With PET-OMat-S (machine-learned potential), we obtain for the vanadium chromium germanide V$_3$Cr$_3$Ge$_2$ [No. 25] a lowest zone-center optical phonon frequency (negative if imaginary) of 141.5 cm⁻¹. Calculations on the Mo-Rh compound MoRh [No. 65] (with the lattice vectors of NbRh) with SOGGA yield a mean density of states in a window of roughly ±0.2 eV centred on E$_F$ of 0.951 states/eV per atom and an average electron speed at the Fermi level of 3.260 10⁵ m/s. Calculations on BiGeLaN$_2$O$_2$ [No. 156] with HSE yield a calculated smallest direct gap of 2.724 eV. With r²SCAN, we obtain for the zirconium tantalum molybdenum carbide ZrTa$_2$Mo$_2$C$_5$ [No. 12] (biaxially strained by +2% in the (100) plane) a mean density of states in a window of roughly ±0.2 eV centred on E$_F$ of 0.220 states/eV per atom, a strain energy of 16.17 meV/atom and a mean in-plane stress σ$_∥$ (positive = tensile) of 11.04 GPa. Calculations on the Sc-Ni-Ga compound Sc$_2$Ni$_9$Ga [No. 123] (biaxially strained by -1.2% in the (001) plane) with HSEsol (remark: doubtful: the cells may be in different spin or electronic states, so their differences needn't come from the stated change) yield a mean density of states in a window of roughly ±0.4 eV centred on E$_F$ of 0.304 states/eV per atom, a spin polarisation near the Fermi level of -52.01 %, a largest atomic spin magnetic moment of 0.539 μ_B, a strain energy of 11.12 meV/atom and a mean in-plane stress σ$_∥$ (positive = tensile) of -2.949 GPa. With GGA-PBE, we obtain for KNiIn4 [Pmma] a V/N of 25.6 Å³/atom. With GFN1-xTB (tight binding), we obtain for Pb4SnSe2Te3 [Imm2] (+1.5% biaxial strain in the (010) plane) a strain energy of 10.62 meV/atom and a mean in-plane stress σ$_∥$ (positive = tensile) of 3.733 GPa. With GGA-PBEsol, we obtain for CdS$_2$Se$_2$Zn$_3$ [No. 25] (remark: doubtful) a static k value of 10.1.